DFT results

compound; space group; theory; result
Ca6PtAg; Amm2; r2SCAN; "elastic tensor component C44 14.0 GPa; elastic tensor component C55 11.1 GPa; elastic tensor component C66 18.0 GPa"
KBiP2S7; P21/c; r²SCAN+rVV10; elastic tensor component C46 2.2 GPa
CeVOTe2; C2/m; r2SCAN; "elastic tensor component C11 138 GPa; elastic tensor component C12 43.4 GPa; elastic tensor component C13 30.6 GPa; elastic tensor component C22 138 GPa; elastic tensor component C23 43.1 GPa; elastic tensor component C33 89.1 GPa"
RuMo2Te4; P-1; r²SCAN+rVV10; "elastic tensor component C24 -1.8 GPa; elastic tensor component C25 2.8 GPa; elastic tensor component C26 -5.8 GPa; elastic tensor component C34 -0.3 GPa; elastic tensor component C35 -11.8 GPa; elastic tensor component C36 1.7 GPa"
Pd3Cu3In2; Pmmm; r2SCAN; "elastic tensor component C11 183 GPa; elastic tensor component C12 126 GPa; elastic tensor component C13 123 GPa; elastic tensor component C22 194 GPa; elastic tensor component C23 127 GPa; elastic tensor component C33 191 GPa"
LaScNi2Sn2; P-3m1; r2SCAN; "elastic tensor component C11 181 GPa; elastic tensor component C12 81.9 GPa; elastic tensor component C13 47.9 GPa; elastic tensor component C33 135 GPa; elastic tensor component C44 47.7 GPa; elastic tensor component C14 11.6 GPa"
Hf2TiN2; C2/m; r2SCAN; "elastic tensor component C11 446 GPa; elastic tensor component C12 101 GPa; elastic tensor component C13 123 GPa; elastic tensor component C22 410 GPa; elastic tensor component C23 144 GPa; elastic tensor component C33 374 GPa"
Y6Ge2SiSe3; C2/m; r²SCAN+rVV10; "elastic tensor component C44 69.3 GPa; elastic tensor component C55 42.3 GPa; elastic tensor component C66 37.6 GPa; elastic tensor component C15 12.9 GPa; elastic tensor component C25 -5.9 GPa; elastic tensor component C35 -8.9 GPa"
Sr2CoPdN; P4/mmm; r2SCAN; "elastic tensor component C11 122 GPa; elastic tensor component C12 34.3 GPa; elastic tensor component C13 28.5 GPa; elastic tensor component C33 231 GPa; elastic tensor component C44 21.8 GPa; elastic tensor component C66 33.5 GPa"
TiNi6Al5; Immm; r2SCAN; "elastic tensor component C44 115 GPa; elastic tensor component C55 45.5 GPa; elastic tensor component C66 125 GPa"
Ag2Zn6Ga3; P-1; r2SCAN; "elastic tensor component C11 81.6 GPa; elastic tensor component C12 58.1 GPa; elastic tensor component C13 58.9 GPa; elastic tensor component C22 150 GPa; elastic tensor component C23 73.6 GPa; elastic tensor component C33 139 GPa"
Cs2MnSe2; Ibam; r²SCAN+rVV10; "elastic tensor component C11 31.8 GPa; elastic tensor component C12 16.8 GPa; elastic tensor component C13 14.5 GPa; elastic tensor component C22 39.7 GPa; elastic tensor component C23 8.6 GPa; elastic tensor component C33 50.2 GPa"
Sn3WO6; C2/c; r²SCAN+rVV10; "elastic tensor component C11 54.3 GPa; elastic tensor component C12 23.5 GPa; elastic tensor component C13 5.0 GPa; elastic tensor component C22 95.0 GPa; elastic tensor component C23 22.5 GPa; elastic tensor component C33 70.8 GPa"
ScHf2Mn9; P1; r2SCAN; "elastic tensor component C24 -0.6 GPa; elastic tensor component C25 -0.6 GPa; elastic tensor component C26 3.1 GPa; elastic tensor component C34 -1.8 GPa; elastic tensor component C35 -5.9 GPa; elastic tensor component C36 -1.7 GPa"
ScMoC2; P63/mmc; r2SCAN; "elastic tensor component C11 454 GPa; elastic tensor component C12 131 GPa; elastic tensor component C13 176 GPa; elastic tensor component C33 419 GPa; elastic tensor component C44 48.8 GPa"
CsC4O2N2H3S; C2/m; r2SCAN; "elastic tensor component C44 8.9 GPa; elastic tensor component C55 7.4 GPa; elastic tensor component C66 3.9 GPa; elastic tensor component C15 -3.1 GPa; elastic tensor component C25 -4.4 GPa; elastic tensor component C35 -10.4 GPa"
monoclinic AlNbO4; C2/m; r2SCAN; "elastic tensor component C44 69.2 GPa; elastic tensor component C55 73.9 GPa; elastic tensor component C66 64.0 GPa; elastic tensor component C15 -3.1 GPa; elastic tensor component C25 -13.7 GPa; elastic tensor component C35 3.1 GPa"
MgSb2Te4; C2/m; r²SCAN+rVV10; "elastic tensor component C44 28.0 GPa; elastic tensor component C55 21.8 GPa; elastic tensor component C66 13.6 GPa; elastic tensor component C15 -7.3 GPa; elastic tensor component C25 1.9 GPa; elastic tensor component C35 -2.2 GPa"
Sc3Au4; I4/mmm; r2SCAN; "elastic tensor component C11 142 GPa; elastic tensor component C12 96.7 GPa; elastic tensor component C13 80.5 GPa; elastic tensor component C33 185 GPa; elastic tensor component C44 50.3 GPa; elastic tensor component C66 82.9 GPa"
BaSrMgSb2; Cmc21; r²SCAN+rVV10; "elastic tensor component C44 16.7 GPa; elastic tensor component C55 28.1 GPa; elastic tensor component C66 34.2 GPa"
C8H8DyNO9; P-1; r²SCAN+rVV10; "elastic tensor component C45 -3.3 GPa; elastic tensor component C46 1.1 GPa; elastic tensor component C56 -5.1 GPa"
MgCuP; P63mc; r2SCAN; "elastic tensor component C11 174 GPa; elastic tensor component C12 97.0 GPa; elastic tensor component C13 57.3 GPa; elastic tensor component C33 124 GPa; elastic tensor component C44 51.9 GPa"
Mn12Fe17; I-43m; r2SCAN; "elastic tensor component C11 238 GPa; elastic tensor component C12 53.3 GPa; elastic tensor component C44 46.9 GPa"
LaGa2Al3; C2/m; r2SCAN; "elastic tensor component C44 30.9 GPa; elastic tensor component C55 31.5 GPa; elastic tensor component C66 30.8 GPa; elastic tensor component C15 -12.3 GPa; elastic tensor component C25 14.6 GPa; elastic tensor component C35 21.2 GPa"